First-principles data

crystal & symmetry & system & functional & remark & result \\
\hline
tetragonal HfZr4Zn & P4/mmm & - & GGA-PBEsol & without LO-TO splitting & maximum zone-center phonon frequency (no LO-TO splitting) 185 cm⁻¹ \\
rhombohedral Ti3S3Se2Te & R3 & +3.6% uniaxial strain along [0001], other dimensions held & rVV10 & - & DOS within ~0.2 eV of E_F 0.370 states/eV per atom; total energy per atom referenced to zero strain 3.212 meV per atom; longitudinal stress in uniaxial tension (+) or compression (−) 1.161 GPa \\
anti-ThCr2Si2-type La2BiO2 & - & - & HISS & - & DOS within ~0.4 eV of E_F 0.129 states/eV per atom \\
tetragonal WMo2Cr & P4/mmm & - & PET-OMAD-S (machine-learned potential) & without LO-TO splitting & maximum zone-center phonon frequency (no LO-TO splitting) 267 cm⁻¹ \\
tetragonal Rb2VF4 & I4/mmm & - & HISS & - & magnetization M 0.00 μB per atom \\
monoclinic LuSc3C2F4 & Cm & - & r²SCAN+SOC & doubtful & orientationally averaged effective hole mass (harmonic average) 1.025 m0 \\
cubic Mg4ZnCd3In4 & P-43m & - & r²SCAN & - & V/N 24.1 Å^3/atom \\
tetragonal VCr2 & I4/mmm & - & GGA-PBEsol & - & lowest optical phonon frequency at Γ (imaginary shown as negative) 252.5 cm⁻¹ \\
MgSc2Al & Fm-3m & - & r²SCAN & - & DOS within ~0.2 eV of E_F 0.594 states/eV per atom; mean magnitude of the group velocity on the Fermi surface 3.662 10⁵ m/s; isotropically averaged Drude plasma energy 3.299 eV; bulk resistivity × MFP, directional mean 17.55 10⁻¹⁶ Ω m² \\
tetragonal Mo3W2Ru & P4/mmm & - & SevenNet-0 (machine-learned potential) & without LO-TO splitting & maximum zone-center phonon frequency (no LO-TO splitting) 192 cm⁻¹ \\
BaMgAg2Al2 & P-3m1 & - & PET-MAD-S 1.6 (machine-learned potential) & - & lowest optical phonon frequency at Γ (imaginary shown as negative) 60.74 cm⁻¹ \\
rhombohedral NaMg4Sb3 & R-3m & - & r²SCAN & - & V/N 28.2 Å^3/atom \\